Formula & Space group & System & Functional & Density of states N(E) averaged over approximately E$_{F}$ ± 0.4 eV [states/eV per atom] \\
\hline
cubic Ca$_{4}$Cu & No. 221 & neutral vacancy on the Ca sublattice ($\mathrm{V_{Ca}}$) (12-fold site), 40 atoms/cell & HSE06 & 0.779 \\
Li & Immm & - & OFR2 & 0.460 \\
InBi & P4/nmm & - & HSE06 & 0.233 \\
PtAuGa2 & P-3m1 & Cu substituting for Au, 1 in 9 & PBEsol & 0.357 \\
orthorhombic TiAl$_{2}$ & No. 65 & - & HSE06 & 0.347 \\
D022 TaAl$_{3}$ & - & Ti on the Al site ($\mathrm{Ti_{Al}}$) (site 1 of 2), doped with 3.7% titanium & HSE12s & 0.170 \\
Pt2RhSc & P4/mmm, tetragonal & Sc-site Ta, 1 out of 8 & r²SCAN & 0.715 \\
Cr8Ru5 & R-3m & - & HSE06 & 0.698 \\
tetragonal LaRhNiSnSb & No. 129 & neutral Rh-on-Sb antisite ($\mathrm{Rh_{Sb}}$), 30 atoms/cell & r2SCAN+SOC & 0.629 \\
tetragonal Hf$_{4}$CuZn$_{3}$ & No. 123 & neutral vacancy on the Zn sublattice ($\mathrm{V_{Zn}}$) (site 1 of 2), 32 atoms/cell & r2SCAN+SOC & 0.800 \\
tetragonal Ni$_{4}$ZnAl$_{3}$ & No. 123 & - & HSE06 & 0.320 \\
Ca2RhAgN & P4/mmm & - & HSE06 & 0.311 \\